Task: estimate the HSE result for Au1 In1 Te4 Zn2 in #82.
Answer: calculated least direct gap 1.00 eV

Q: What does GGA-PBEsol give for Co2 Ni2 Si5 Zn1 in #164?
A: The net magnetic moment is 0.00 μB/atom.